Simulation summary

r²SCAN+rVV10 run on HfO2:(Ta,N) in the polar Pca2₁ phase, 6.25% cation-site Ta and 3.12% anion-site N, stress-free, single Hf30Ta2O62N2 special quasirandom structure, collective polarization reversal through the nonpolar tetragonal intermediate (remark: not checked against measurements; the tetragonal structure is distorted) finished: ΔE_sw (switching barrier) = 82.6 meV per formula unit, total energy change on polarization reversal with the dopant configuration frozen = -0.7 meV per formula unit, spontaneous polarisation along c, taken as half the switched charge = 53.8 μC cm⁻²
r²SCAN+rVV10//rev-vdW-DF2 run on reaction Co(iPr-amd)* + H* → Co* + HiPr-amd* on Si-terminated CoSi2(111), HiPr-amd: N,N'-diisopropylacetamidine, iPr-amd: N,N'-diisopropylacetamidinate (remark: the same calculation in rev-vdW-DF2 missed its lab check; the saddle is only one stage's, and another may be higher; DFT didn't follow the whole path) finished: activation energy relative to the separately adsorbed reactants = 1.07 eV
transition-state theory on r²SCAN+rVV10 run on bare Cu(111), reaction C2H5* + H2O → C2H6 + OH* at a full inhibitor layer of iodoethane (bound by EtI → C2H5* + I*; 2.7 per nm²), 1.48 nm² cell, gas at 10 Pa (remark: this method missed its lab check on layers' densities and losses) finished: log10 of the rate coefficient for desorption of the gaseous product in s⁻¹ at 250 °C = 11.4, log10 of the probability of reaction per gas-surface collision at 250 °C = -7.1
rev-vdW-DF2 run on the reaction HF* → F* + H* on Si-terminated Mo5Si3(110) (remark: not checked against measurements) finished: ΔE_rxn (species adsorbed separately) = -1.48 eV
GGA-PBEsol run on single Rh adatom on TiN(111) with 1 ML of F occupying the sites of the next N layer, incl. any reaction with the surface (remark: the same calculation in r2SCAN+rVV10 missed its lab check; it reacts with the surface, and a lower structure may well be missing; an idealized termination) finished: adatom binding energy E_b, free-atom reference (positive = bound) = 3.04 eV
transition-state theory on HSE06-D3(BJ)//r²SCAN+rVV10 run on amorphous InGaZnO4 surface bearing 6.9 OH groups per nm², reaction MoO2Cl2 → MoO2Cl* + Cl*, 1.16 nm² surface unit cell, gas-phase pressure of 10 Pa (remark: r2SCAN+rVV10 missed its lab check on sticking probabilities; no saddle was found; one patch of a glass that a learned potential made; the adsorbed molecule has a nearly broken bond; the slab has a lower form) finished: log10 of forward reaction events per site per second at 250 °C, disregarding the reverse reaction = 4.2
rev-vdW-DF2 run on adsorbed Co(CO)4 on Al/Co-terminated CoAl(110) (remark: some starts fell apart, so it may be short-lived) finished: d_min(Co_ads-Co_surf) = 2.48 Å, d(Co_ads–Al_surf), shortest = 2.67 Å, d(C_ads–Co_surf), shortest = 1.82 Å, largest Co-C bond length inside the adsorbate = 2.01 Å, largest C-O bond length inside the adsorbate = 1.19 Å
r²SCAN + transition-state theory run on O-site vacancy in amorphous quaternary In–Ga–Zn–O, In:Ga:Zn = 1:3:2 (remark: a learned potential made the glass; not checked against measurements) finished: sample-to-sample σ of the diffusion activation energy E_a(D), charge +2, temperature range 100–400 °C = 0.21 eV
scalar-relativistic ωB97M-V run on Mg–V pair (neutral atoms, isolated), lowest-lying state found, measured from the free-atom dissociation limit (remark: not checked against measurements) finished: interaction energy at a separation of 0.15 Å = 9676.4 eV, interaction energy at a separation of 0.2 Å = 5526.5 eV, interaction energy at a separation of 0.25 Å = 3473.2 eV, interaction energy at a separation of 0.3 Å = 2361.4 eV, interaction energy at a separation of 0.35 Å = 1657.9 eV, interaction energy at a separation of 0.4 Å = 1154.8 eV
PBEsol on rescaled r²SCAN geometries run on hexagonal tantalum nitride [P-6m2], freestanding 0.51 nm thick membrane with (10-10) surface orientation, made, 4-atomic-layer slab, asymmetrically terminated, topmost layer Ta, 300 K, J ∥ [0001] (remark: not checked against measurements; a lower magnetic state may have been missed) finished: ballistic electrical conductance per unit width with a rigid -0.2 eV shift of the Fermi level = 6.97 G₀/nm, ballistic electrical conductance per unit width with a rigid -0.1 eV shift of the Fermi level = 5.35 G₀/nm, ballistic electrical conductance per unit width with a rigid +0.1 eV shift of the Fermi level = 4.49 G₀/nm, ballistic electrical conductance per unit width with a rigid +0.2 eV shift of the Fermi level = 4.64 G₀/nm
transition-state theory on HSE06-D3(BJ)//r²SCAN+rVV10 run on amorphous HfO2 with 6.7 F/nm², ligand transfer F* + HCOOH → HCOO* + HF, which hands HCOO to a top Hf atom (originally bonded to 5 F and 1 O), A = 1.19 nm² per surface cell (remark: r2SCAN+rVV10 missed its lab check on barriers; a lower path may exist; one patch of a glass that a learned potential made; the barrier may be largely the molecule's release from another site; the products lie above the transition state; the surface is metastable, as it has a lower form) finished: log10 r (r in s⁻¹ per free site) from the gas phase at 1 Torr, 350 °C = 2.4, log10 of the rate constant (s⁻¹) from the adsorbed state at 150 °C = -0.9, log10 of the rate constant (s⁻¹) from the adsorbed state at 250 °C = 1.7, log10 of the rate constant (s⁻¹) from the adsorbed state at 350 °C = 3.5
GGA-PBEsol run on wurtzite Al0.67Sc0.33N co-doped with Ca (2.08% of cation sites) and Si (2.08% of cation sites), zero stress, one Al30Sc16SiCaN48 special quasirandom structure (SQS) (remark: not checked against measurements) finished: cell length a = 3.276 Å, c-axis lattice parameter = 4.989 Å
r²SCAN run on tetragonal CaPt2Ge2 [P4/nmm] (remark: not checked against measurements; the lattice has imaginary phonons at 295 K in one or more functionals) finished: Sharvin conductance per unit area through the (001) plane = 0.178 ×10¹⁵ S/m², Sharvin conductance per unit area through the (100) plane = 0.683 ×10¹⁵ S/m², Sharvin conductance per unit area through the (110) plane = 0.684 ×10¹⁵ S/m², Sharvin conductance per unit area through the (101) plane = 0.636 ×10¹⁵ S/m², Sharvin conductance per unit area through the (111) plane = 0.657 ×10¹⁵ S/m², average Sharvin conductance per unit area over all plane orientations = 0.554 ×10¹⁵ S/m²
PBEsol ΔSCF on r²SCAN geometries run on sandwich of non-crystalline Al2O3 between TiN(001) slabs (oxygen content raised by 5.2 atoms per nm²), Al atom (bonded to 5 O at 1.76 to 2.00 Å; 2.2 Å from the defect's centre; 4.0 Å into the amorphous Al2O3 from the electrode's outer plane) at an O vacancy (3.9 Å into the amorphous Al2O3 from the electrode's outer plane) in a stack (remark: atoms' shifts narrowly missed their lab check; one small model of the interface; the stack has a lower, rebuilt form; the oxide's binding energies are probably too high) finished: Al 2p core-level binding energy referenced to E_F and calibrated against one experimental peak = 74.44 eV
transition-state theory on r²SCAN+rVV10 run on methyl-modified amorphous SiO2 (SiOCH surrogate, 2.8 Si-CH3 and 1.4 OH groups/nm²) with O-H* converted to O-MoO2Br* by MoO2Br2 through HBr elimination, reaction MoO2Br* + H2 → MoHO2* + HBr, 1.45 nm² surface unit cell, gas-phase pressure of 10 Pa (remark: not checked against measurements; one patch of a glass that a learned potential made; the slab may have a lower form) finished: log10 of the net rate per site in s⁻¹ at 150 °C, for this reaction in the absence of competing ones = -14.7, log10 of the net rate per site in s⁻¹ at 250 °C, for this reaction in the absence of competing ones = -11.4, log10 of the net rate per site in s⁻¹ at 350 °C, for this reaction in the absence of competing ones = -9.2, log10 of the net rate per site in s⁻¹ at 450 °C, for this reaction in the absence of competing ones = -7.6
LAK on r²SCAN geometries run on non-crystalline In–Ga–Zn oxide with [In]:[Ga]:[Zn] = 2:1:1, Ga atom (bonded to 5 O at 1.83 to 2.00 Å), defect-free, melt-quenched sample 4 (remark: such values missed their lab check; a learned potential made the glass; the sign means little, as η is near 1) finished: C_Q(⁷¹Ga) = 12.5 MHz
ωB97X-D3(BJ) run on gaseous Hf(OB(OSiH3)2)Cl3 finished: permanent electric dipole moment (μ) = 2.57 D
r²SCAN run on amorphous In-Ga-Zn oxide (In:Ga:Zn = 1:2:1), O atom (bonded to 3 Ga; 2.98 Å from the defect) at an O vacancy (charge 0; the missing O was bonded to 2 Ga and 1 Zn; nearest metals Ga at 1.5 Å, Ga at 1.6 Å, Zn at 2.1 Å, Zn at 3.4 Å and Ga at 3.5 Å) (remark: such values missed their lab check; a learned potential made the glass) finished: nuclear quadrupole coupling constant C_Q of ¹⁷O = 4.38 MHz, quadrupolar asymmetry parameter η_Q = 0.32
harmonic transition-state theory on rev-vdW-DF2 run on the reaction Cu(acac)2* → Cu(CH3C(O)CHC(CH2)O)(acac)* + H* on Al-terminated θ-CuAl2(001) precovered with 15.9 Al per nm², 1.83 nm² cell, acac: acetylacetonate (remark: this method missed its lab check on clean surfaces' barriers; a bond is so stretched that an adsorbate may be little more than its pieces; an adsorbed state may be short-lived; it may split as it lands; may be too fast, as any rise to the separated fragments isn't counted) finished: log10 k_f(200 °C) in s⁻¹ = 0.6, log10 k_f(300 °C) in s⁻¹ = 2.6, log10 k_f(400 °C) in s⁻¹ = 4.0
PBEsol + harmonic transition-state theory on rescaled r²SCAN geometries and vibrations run on Ru [P63/mmc], C migration by the interstitial mechanism, in the slowest direction, within the (001) plane (remark: the same calculation in r2SCAN missed its lab check on diffusivities) finished: log10 of the diffusion coefficient in m²/s at 100 °C = -29.1, log10 of the diffusion coefficient in m²/s at 400 °C = -18.8, log10 of the diffusion coefficient in m²/s at 800 °C = -14.1, apparent activation energy of the diffusion coefficient at 400 °C = 1.70 eV, base-10 logarithm of the Arrhenius prefactor for diffusion in m²/s at 400 °C = -6.1
optB88-vdW//rev-vdW-DF2 run on reaction Rh(C2H4)2(Cp)* + O* → Rh(cyclo[CCHCHCHCH])(C2H4)2* + OH* on Rh(111) precovered with 5.1 O per nm², lateral cell area: 1.57 nm² (remark: the same calculation in rev-vdW-DF2 missed its lab check on clean surfaces' barriers) finished: activation energy relative to the separately adsorbed reactants = 1.05 eV
PBEsol + Boltzmann transport with a constant mean free path run on orthorhombic Ni2SnP [Pnma], r2SCAN-optimized geometry with lattice parameters b < c < a (remark: not checked against measurements) finished: transverse ordinary magnetoresistance Δρ/ρ_0 (three-axis mean, B × mean free path = 100 T·nm) = 3.3 %, transverse ordinary magnetoresistance Δρ/ρ_0 (three-axis mean, B × mean free path = 1000 T·nm) = 49 %, longitudinal orbital magnetoresistance Δρ/ρ at Bℓ = 100 T nm, averaged over three axes = 1.7 %, longitudinal orbital magnetoresistance Δρ/ρ at Bℓ = 1000 T nm, averaged over three axes = 18 %
r²SCAN-D4//ωB97X-D3(BJ) run on gas-phase formation of IrI(CO)3 and CH3CHCH2 from Ir(CH2CHCH2)(CO)3 and HI by protonolysis (remark: the same calculation in ωB97M-V missed its lab check on activation energies; part of the path wasn't followed, so the barrier may be higher) finished: activation enthalpy ΔH‡ at 298 K for the singlet pathway from isolated reactants = 6.6 kJ mol⁻¹
optB88-vdW//rev-vdW-DF2 run on elementary step CH3C(CH2)(CH3)N* + * → CH3C(CH2)CH3* + N* on Mo(321) (remark: not checked against measurements) finished: ΔE_rxn (species adsorbed separately) = -0.16 eV